Computed values

Within DSH, CsKPdGe2 (P-6m2) is found to have a calculated smallest direct gap of 1.150 eV.